Calculated properties

Crystal  Case  Theory  Remark  Result
O vacancy in the vicinity of the a-InGaZnO4/a-SiO2 interface (model no. 2)  5.2 Å from interface 1 in a-InGaZnO4, coordinated by 1 Ga, 1 In and 2 Zn, E_F at the a-InGaZnO4 VBM, chemical potential referenced to O2 molecules  HISS  one site in one model; not checked against measurements  formation energy of the 0 charge state 3.91 eV
substitutional nitrogen impurity (N_O) in amorphous In2O3  for E_F at the conduction band minimum and ½N2 and ½O2 reservoirs, at the oxygen site formerly bound to indium at 2.02, 2.10 and 2.16 Å  r²SCAN  a learned potential made the glass; not checked against measurements, and a related check on crystals missed; a single hole may be bound too weakly; one site in one model  energy required to form the defect in charge state 0 4.54 eV
Ir(hfac) adsorbed on Ir(111)  hfac: hexafluoroacetylacetonate  optB88-vdW//rev-vdW-DF2  the same calculation in rev-vdW-DF2 missed its lab check  formation energy w.r.t. Ir(s) + H2O(g) + CH4(g) + HF(g) + H2(g) 9.50 eV
oxygen interstitial in a-InGaZnO4  at a site where it rests at charge 0 as a peroxide ion, with O bonded to Ga at 1.98 Å, Zn at 2.23 Å, In at 2.25 Å, and O bonded to Ga at 1.97 Å, Zn at 2.43 Å, Fermi level at the conduction band minimum, against ½O2  r²SCAN  a learned potential made the glass; not checked against measurements, and a related check on crystals missed; one site in one model  energy required to form the defect in charge state 0 1.05 eV; energy required to form the defect in charge state -2 -1.26 eV
Ru(CH2CHCH2)(cod) adsorbed on Ru(0001)  cod: 1,5-cyclooctadiene  RPBE//rev-vdW-DF2  the same calculation in rev-vdW-DF2 missed its lab check  formation energy relative to Ru(s), CH4(g) and H2(g) 13.25 eV
SiCl2N(C(CH3)(NCH3))(CH3) adsorbed on Si-terminated IrSi(011) (axes b < a < c)  -  RPBE//rev-vdW-DF2  the same calculation in rev-vdW-DF2 missed its lab check; some starts fell apart, so it may be short-lived  formation energy relative to CH4(g), NH3(g), SiH4(g), HCl(g) and H2(g) 2.43 eV
Mo(PF3)5 adsorbed on the Si-terminated Mo3Si(110) surface  -  r²SCAN+rVV10//rev-vdW-DF2  the same calculation in rev-vdW-DF2 missed its lab check; a ligand is bound by another atom than usual  formation energy referenced to solid Mo and gas-phase HF, PH3 and H2 -11.50 eV
cyclo[C(CH3)(SiH)CHCHCHCH] adsorbed on Si-terminated HfSi(210) (axes b < c < a)  -  RPBE//rev-vdW-DF2  the same calculation in rev-vdW-DF2 missed its lab check  ΔE_f (vs. CH4(g), SiH4(g), H2(g)) 7.26 eV
O vacancy near the interface of monoclinic HfO2 with its (001) face on amorphous SiO2  1.7 Å into the monoclinic HfO2 from interface 2, at a site bonded to 3 Hf, Fermi level at the VBM of monoclinic HfO2, against O2 molecules  HISS  one site in one model; not converged with the cell's size; not checked against measurements  formation energy of the +2 charge state -2.48 eV
OC(O)CC(O)CO adsorbed on Cu(111)  -  r²SCAN+rVV10//rev-vdW-DF2  the same calculation in rev-vdW-DF2 missed its lab check; some starts fell apart, so it may be short-lived  ΔE_f (vs. H2O(g), CH4(g), H2(g)) 9.67 eV
RuO3(OH) adsorbed on the Al-terminated RuAl(100) surface  -  rev-vdW-DF2  this method missed its lab check  formation energy relative to Ru(s), H2O(g) and H2(g) -1.91 eV
a-HfO2/a-In3GaZn2O8 interface with a nearby oxygen vacancy  0.4 Å into the amorphous HfO2 from interface 1, at a site bonded to 2 Hf + 1 In + 1 Zn, Fermi level at the VBM of amorphous In3GaZn2O8, against O2 molecules  HISS  one site in one model; not checked against measurements  formation energy of the +1 charge state 2.08 eV; formation energy of the 0 charge state 4.26 eV
MoHCp adsorbed on Si-terminated tetragonal MoSi2(112)  -  optB88-vdW//rev-vdW-DF2  the same calculation in rev-vdW-DF2 missed its lab check  formation energy relative to Mo(s), CH4(g) and H2(g) 3.76 eV
fluorine substituting for oxygen in amorphous indium gallium zinc oxide (In:Ga:Zn = 3:1:1)  on the oxygen site formerly bound to gallium at 1.86 Å, zinc at 2.06 Å and indium at 2.34 and 2.48 Å, Fermi energy at the conduction band edge, with respect to ½F2 and ½O2  HSE06 (relaxed in HSE06)  a learned potential made the glass; not checked against measurements; one site in one model  energy required to form the defect in charge state +1 -1.65 eV; energy required to form the defect in charge state -1 0.65 eV
SiC on the (111) surface of rhodium  -  r²SCAN+rVV10//rev-vdW-DF2  the same calculation in rev-vdW-DF2 missed its lab check; the slab's lower magnetic state isn't used  ΔE_f (vs. CH4(g), SiH4(g), H2(g)) 0.45 eV
Al(CH3)2 adsorbed on RhAl(110) exposing both Al and Rh atoms  -  rev-vdW-DF2  this method missed its lab check  formation energy relative to Al(s), CH4(g) and H2(g) -0.13 eV
Co(CO)2 adsorbed on Co(0001)  -  optB88-vdW//rev-vdW-DF2  the same calculation in rev-vdW-DF2 missed its lab check  formation energy referenced to solid Co and gas-phase CH4, H2O and H2 2.74 eV
a Si vacancy near the interface of SiO2 on Si(001) (model 3)  2.0 Å into the Si from interface 2, at a site bonded to 4 Si, Fermi level at the VBM of Si, against Si  HISS  one site in one model; a nearby site is lower; a lower state of another sort isn't counted; not checked against measurements  formation energy of the +2 charge state 4.20 eV
CH2C on the silicon-terminated (021) surface of C49-phase TiSi2 (lattice parameters a < c < b)  -  r²SCAN+rVV10//rev-vdW-DF2  the same calculation in rev-vdW-DF2 missed its lab check  formation energy relative to CH4(g) and H2(g) 2.38 eV
Ta(CH3)2Cl2 adsorbed on the Al-terminated Al3Ta(110) surface  -  RPBE//rev-vdW-DF2  the same calculation in rev-vdW-DF2 missed its lab check  formation energy referenced to solid Ta and gas-phase CH4, HCl and H2 -0.50 eV
Ni(CO)3 on the Ni/Si-terminated NiSi(010) surface (b < a < c setting)  -  optB88-vdW//rev-vdW-DF2  the same calculation in rev-vdW-DF2 missed its lab check  formation energy referenced to solid Ni and gas-phase CH4, H2O and H2 4.04 eV
Mo(cyclo[C(CH2)CHCHCHCHCH])(PhMe) adsorbed on Mo(110)  -  RPBE//rev-vdW-DF2  the same calculation in rev-vdW-DF2 missed its lab check  formation energy relative to Mo(s), CH4(g) and H2(g) 15.76 eV
adsorbed CN species on the N-terminated (10-11) facet of ε-phase TaN  -  RPBE//rev-vdW-DF2  the same calculation in rev-vdW-DF2 missed its lab check  ΔE_f (vs. CH4(g), NH3(g), H2(g)) 1.50 eV
fluorine substituting for oxygen in amorphous indium gallium zinc oxide (In:Ga:Zn = 4:2:3)  Fermi level at E_c, reference states 1/2 F2 and 1/2 O2, first shell of the O site before defect formation: Ga 1.88 Å, Zn 2.05 Å, Zn 2.06 Å, In 2.41 Å  r²SCAN  a learned potential made the glass; not checked against measurements; one site in one model; in a larger cell the conduction band may take its electrons  energy required to form the defect in charge state -1 1.00 eV
Ni(cyclo[CCHCHCHCH]) adsorbed on Al/Ni-terminated NiAl(110) precovered with 3.2 I per nm²  cell cross-section 0.94 nm^2  r²SCAN+rVV10//rev-vdW-DF2  the same calculation in rev-vdW-DF2 missed its lab check on clean surfaces  formation energy relative to Ni(s), CH4(g) and H2(g) 6.82 eV
cyclic adsorbate cyclo[CCCH2CH2CH(O)CH] on a W(110) slab  -  rev-vdW-DF2  this method missed its lab check  ΔE_f (vs. H2O(g), CH4(g), H2(g)) 3.32 eV
Mo((CH3)3CNH)((CH3)3CN)(NH) adsorbed on Mo/N-terminated β-Mo2N(001)  -  RPBE//rev-vdW-DF2  the same calculation in rev-vdW-DF2 missed its lab check  formation energy referenced to solid Mo and gas-phase CH4, NH3 and H2 6.77 eV
substitutional N on the O site in amorphous In-Zn-O (In:Zn = 1:5)  site: O, original bonds: Zn 1.93/1.99/2.04/2.07 Å, Fermi level: CBM, reference states: ½N2 and ½O2  HISS  a learned potential made the glass; not checked against measurements, and a related check on crystals missed; one site in one model  energy required to form the defect in charge state +1 5.43 eV; energy required to form the defect in charge state -1 4.34 eV
an interstitial O2 molecule in amorphous In-Ga-Zn oxide (In:Ga:Zn = 2:1:1)  at a site beside a void where it rests at charge 0 as a triplet O2 molecule, with O bonded to In at 2.61 Å, and O bonded to Zn at 2.30 Å, Fermi level at the conduction band minimum, against O2 gas  r²SCAN  a learned potential made the glass; not checked against measurements, and a related check on crystals missed; without dispersion; one site in one model  energy required to form the defect in charge state 0 1.14 eV
one extra H2O molecule (intact or dissociated into two OH groups) in amorphous In-Ga-Zn-O (In:Ga:Zn = 3:1:2)  at a site beside a void where it rests at charge 0 as two hydroxyls, with O bonded to Zn at 1.90 Å, Zn at 1.96 Å, and O bonded to Zn at 1.93 Å, Zn at 2.04 Å, Zn at 2.13 Å, Fermi level at the conduction band minimum, against water vapour  HISS  a learned potential made the glass; not checked against measurements, and a related check on crystals missed; without dispersion; one site in one model; includes a lasting rearrangement of the glass  energy required to form the defect in charge state 0 -2.01 eV
(N2)_i in amorphous In–Ga–Zn–O (In:Ga:Zn = 5:1:6)  averaged over sites adjacent to voids, E_F at the CBM, relative to N2 gas  HSE06 (relaxed in HSE06)  a learned potential made the glass; not checked against measurements; without dispersion  energy required to form the defect in charge state 0 1.48 eV
AlH(CH3)2Br adsorbed on Al3Sc(111) exposing both Al and Sc atoms  -  optB88-vdW//rev-vdW-DF2  the same calculation in rev-vdW-DF2 missed its lab check; some starts fell apart, so it may be short-lived  formation energy referenced to solid Al and gas-phase HBr, CH4 and H2 -1.81 eV